intermetallic V₂Mn₃Al (P4/mmm, no. 123) by DFT-r2SCAN -> local magnetic moment on V -2.04 Bohr magnetons, local magnetic moment on Al -0.13 Bohr magnetons
Cs₃NbPo₄ (I-43m, no. 217) by r²SCAN+rVV10 -> electron DOS effective mass 1.5 m_0, electron effective density of states (Nc) at room temperature 4.6e+19 per cm³, energy separation between the two lowest conduction bands 0.00 eV, hole effective mass 1.1 m_0, hole DOS mass m_dh 2.2 m_0, effective valence band density of states (300 K) 7.9e+19 per cm³
GaISb (C2/m, no. 12) by r²SCAN+rVV10 shifted to the HSE06 gap -> n_∞ 2.88, high-frequency dielectric constant ε_∞ 8.32, real part of the complex refractive index at 589 nm 3.52, Δn(λ → ∞) 0.416, birefringence at 589 nm 1.317, threshold energy for direct absorption of 1 per micrometer 1.47 eV
Ce₂AmO₆ (cerium americium oxide) (P-3m1, no. 164) by DFT-r2SCAN -> formation energy per atom -3.50 eV atom⁻¹
LaMgSi (lanthanum magnesium silicide) (Pnma, no. 62) by DFT-r2SCAN -> absorption cross section per particle volume (C_abs/V) for a small sphere immersed in water, 400 to 700 nm 13 μm²/μm³, absorption cross section per particle volume (C_abs/V) for a small sphere immersed in water, 700 to 1350 nm 4.6 μm²/μm³
BiPuCl₆ (bismuth plutonium chloride) (R-3, no. 148) by DFT-HSE06 -> computed band gap 3.28 eV
C₈H₇Cl₂N₃S (P-1, no. 2) by r²SCAN+rVV10 -> effective hole mass along a direction 5° from the a axis 3.0 m_0, hole eff. mass (19° from [011]) 4.2 m_0, hole eff. mass (8° from [01−1]) 46 m_0
BaSrAu2Sb2 (P-3m1) by r²SCAN+rVV10 -> total solar absorptance of an opaque surface 57 %, visible light transmission (VLT) through a 10 nm film 20 %, spectral width of the indefinite-permittivity range 0.00 eV, mean ε2 over 800–2500 nm (interband only, no Drude term) 8.5